Calculated properties

the gas-phase dissociation SnCl3(OSiMe3)⁺ → SnCl2(OSiMe3)⁺ (rearranged) + Cl was studied in ωB97M-V//ωB97X-D3(BJ) (remark: not checked against measurements), where its ΔE_diss(0 K) equals 1.01 eV.
Within r2SCAN+rVV10, the reaction Ru(tmm)(CO)3 → Ru(tmm)(CO)2* + CO* (Ru(tmm)(CO)3 = tricarbonyl(trimethylenemethane)ruthenium) at a full inhibitor layer of methanesulfonic acid (bound by MeSO3H → CH3SO3* + ½ H2; 5.4 per nm²) on clean copper (111) surface (surface cell area 1.48 nm²) (remark: a surface atom is drawn up, over an unknown barrier; an unconfirmed saddle; the inhibitors move aside, over an unknown barrier; the reference layer relaxed to a lower form) is found to have a r‡(Ru–C) for the reacting atoms of 3.22 Å and a r‡(C–Cu) for the reacting atoms of 1.77 Å.
An O atom (bonded to 3 In and 1 Zn; 3.98 Å from the defect) at interstitial H (charge +1; as a hydroxyl; nearest metals In at 2.6 Å, In at 2.7 Å, Ga at 3.0 Å, Ga at 3.0 Å and Zn at 3.4 Å) in amorphous InGaZnO4 was studied in r2SCAN (remark: not checked against measurements; a learned potential made the glass; without the cell's charged background, about 0.2 eV higher per unit of positive charge; with the core hole its sign may differ), where its O 1s BE shift (initial state only) vs. mean O BE of the defect-free film equals -0.13 eV and its initial-state O 1s core-level shift (CLS) from the same atom's binding energy in the pristine structure equals 0.00 eV.
The reaction O-H* + HfI4 → O-HfI3* + HI at a full inhibitor layer of butanethiol (bound by BuSH + OH* → C4H9S* + H2O; 3.3 per nm²), less one molecule per cell, on amorphous HfO2 with 6.7 OH per nm² (1.19 nm² cell) was studied in HSE06-D3(BJ)//r2SCAN+rVV10 (remark: not checked against measurements; an unconfirmed saddle; one patch of a glass that a learned potential made), where its transition-state energy referenced to the reactants at infinite separation equals -1.14 eV, its activation barrier from the adsorbed state equals 0.88 eV and its ETS(inhibited) − ETS(uninhibited), each at its best site equals 1.47 eV.
Within HSE06 on r2SCAN+rVV10 geometries, Sc-doped polar orthorhombic Hf0.5Zr0.5O2 (Pca2₁) with Sc on 6.25% of cation sites and charge-compensating vacancies on 1.56% of O sites (εxx = εyy = +1% referred to the polar phase's (001) plane, this phase's own lowest-energy orientation, one SQS realization, Hf15Zr15Sc2O63) (remark: not checked against measurements) is found to have a highest occupied energy level vs. that of the ferroelectric Pca2_1 film, aligned on the anions of -0.01 eV and a conduction-band-minimum shift from the polar Pca21 film's value, anion-aligned of 0.02 eV.
Within RPBE + Boltzmann transport, V3B4 (space group Immm) (remark: the same calculation in r2SCAN missed its lab check) is found to have an a-axis phonon-limited resistivity at 373 K of 12.7 μΩ·cm, a b-axis phonon-limited resistivity at 373 K of 16.7 μΩ·cm, a phonon-limited electrical resistivity along c at 373 K of 15.8 μΩ·cm and a ρph,avg at 373 K (average over directions) of 14.8 μΩ·cm.
Interstitial vanadium (V, which isn't a vacancy) in diamond cubic Si (space group Fd-3m) (charge +1, spin 2, about D2d symmetry, nucleus: Si with 4 Si at 2.35 to 2.36 Å, 6.1 Å from the atom with the most spin, mean of 8 alike) was studied in DD-PBE0 on HSE06 geometries (remark: the ground state is unsure), where its spin-up minus spin-down electron count in the atom's Voronoi cell equals 0.008 electrons.
Within transition-state theory on optB88-vdW//r2SCAN+rVV10 (no better than guessing on published processes), the initial uptake of MoOCl4 after the inhibitor butanal (100 Pa; a layer with a one-molecule gap in each cell wherever it stays) on adsorbate-free TiN(100) paired with non-crystalline SiO2 bearing 4.1 OH per square nanometre (at 10 Pa precursor) (remark: r2SCAN+rVV10 missed its lab check on sticking probabilities; first steps on ideal surfaces, not a film's selectivity; one patch of a glass that a learned potential made; the slab has a lower form; this approach missed its lab check on selectivity; uptake on TiN(100) is rough) is found to have a base-10 logarithm of the TiN(100)-to-SiO2 uptake rate ratio at 250 °C of 1.1 and a base-10 logarithm of the TiN(100)-to-SiO2 uptake rate ratio at 400 °C of 1.9.
inward B diffusion at Pt(111) (B at 2.1 at./nm², from its strongest binding site on the surface to its strongest within 2.15 Å below it) was studied in rev-vdW-DF2 + harmonic transition-state theory (remark: not checked against measurements), where its rate constant at 200 °C expressed as log₁₀(k/s⁻¹) equals 12.2, its rate constant at 300 °C expressed as log₁₀(k/s⁻¹) equals 12.4 and its rate constant at 400 °C expressed as log₁₀(k/s⁻¹) equals 12.4.
Within HSE06-D3(BJ)//r2SCAN+rVV10 with a ωB97M-V cluster correction, the reaction SiHCl3(g) → SiHCl2* + Cl* (dissociative adsorption) at the two atoms of one dimer (bare Si and bare Si) on Si(001)-(2×1):H with one Ge atom in the nearest like top-layer position not directly bonded to the reaction site, which is itself not part of the H coverage (2.36 nm² supercell) (remark: not checked against measurements) is found to have a binding energy before reaction (negative if bound) of -0.50 eV and an overall reaction energy, from the separated reactants to the product of -2.54 eV.
An interstitial nitrogen atom in AlAu (space group P2_1/m) (β = 92°) was studied in PBEsol (remark: not checked against measurements), where its E_f − E_f,min for N sites, Au-rich limit bounded by zero native defect formation energy equals 0.57 eV, its E_f − E_f,min for N sites, Al-rich limit bounded by zero native defect formation energy equals 1.53 eV and its formation energy relative to the most stable N site, at the midpoint of the chemical potential range equals 1.05 eV.
Within PBE0-D3(BJ)//ωB97X-D3(BJ), the gas-phase dissociative electron attachment e⁻ + GaF3(NCMe) → GaF2(NCMe) + F⁻ (NCMe: acetonitrile) (remark: not checked against measurements) is found to have a thermochemical threshold Eth(0 K) of 2.24 eV.